WScCa2O6(010) [P21/c], O-terminated, with O and Ca beneath, from the bulk band edges by r2SCAN+U => VBM depth below vacuum 4.3 eV
BiGaPd2Zr2(001) [I-42d], Zr-terminated, with GaBi beneath, from the bulk band edges by r²SCAN => VBM depth below vacuum 4.2 eV
Ga7AlSb8 [F-43m], (110) surface, ending in Ga3AlSb4 over Ga4Sb4, from the bulk band edges by r2SCAN+rVV10 => VBM depth below vacuum 4.7 eV
MgBr2(10-10) [P-3m1], Br-terminated, with Mg beneath, from the bulk band edges by HSE => VBM depth below vacuum 8.2 eV
BeZnSe2(30-1) [Cm], Zn2Be2Se3-terminated, with Se beneath, from the bulk band edges by r²SCAN => VBM depth below vacuum 6.0 eV
V3BaO8(100) [P21/m], terminated by 2 O, with O beneath, from the bulk band edges by r2SCAN+U => VBM depth below vacuum 7.2 eV
Sr4As2O(103) [I4/mmm], terminated by a half layer of Sr, with As beneath, from the bulk band edges by HSE => VBM depth below vacuum 2.1 eV
AlCs3Ge2O7(010) [C2/c], terminated by 2 Cs, with O beneath, from the bulk band edges by r²SCAN => VBM depth below vacuum 4.5 eV
ordered GaSb0.25As0.75(100) [P-43m], terminated by a half layer of As, with 2 Ga beneath, from the bulk band edges by r2SCAN+rVV10 => VBM depth below vacuum 5.0 eV
V2Sr3H2O5(103) [Immm], H-terminated, with O, Sr and VO beneath, from the bulk band edges by HSE => VBM depth below vacuum 4.3 eV
RhSrF6(01-1) [P-1], F-terminated, with F and F beneath, from the bulk band edges by r²SCAN => VBM depth below vacuum 7.9 eV
Tb3Si2S8I [C2/c], (110) surface, ending in I over Tb, from the bulk band edges by HSE (remark: 4f levels left out) => VBM depth below vacuum 7.0 eV